DFT results

hcp ruthenium, (0001) slab, 4.3 Å slab; DFT-LDA; work function: 5.10 eV [measured: work function = 5.4 eV (hcp, single crystal, (0001) face)]
PdBr2 (palladium bromide) (space group #166); MACE-MPA-0 (machine-learned potential) (remark: doubtful: it includes the strain energy of another functional's geometry); formation energy: -0.37 eV per atom [measured: PdBr2 (P21/c): formation enthalpy = -25 kcal/mol, or -0.361 eV/atom]
alpha-tungsten carbide, carbon-site fluorine, 1 of 18 replaced; DFT (r2SCAN); density of states within about 0.4 eV of the Fermi level: 0.188 states/eV per atom
sodium sulphate-V; DFT-LDA; formation energy: -2.13 eV per atom [measured: formation enthalpy = -1387.1 kJ/mol (298.15 K)]